First-principles data

surface obtained by adding 4.3 Cl atoms per nm² to the bare (110) face of NiAl, recoil ejection of Al from the surface, kick along the outward normal to the Al atom, which has 6 Al-Ni, 4 Al-Al and 1 Al-Cl bonds to the surface and lies 1.92 Å below the highest atom, 0.92 nm² cell at 0 K
functional: DFT-r2SCAN
mean Bader charge on the bonded Ni neighbors before the kick: -1.64 e